Simulation summary

- As4H3KO12 (space group P1): r2SCAN with spin–orbit coupling r2SCAN gap with the coupling 3.89 eV